Calculated properties

asymmetric 52.2° Σ75 (3 -4 0)/(2 -11 10) grain boundary of CsCl-type NiAl with interstitial oxygen, position 17 in the MLIP stability order of 141 sites (most stable = 1), coverage of 0.81 solute atoms per nm² / DFT-PBEsol (remark: not checked against measurements; may depend on the cell's size) / segregation energy E_seg referenced to the lowest-energy site in bulk NiAl (negative = favorable): -1.28 eV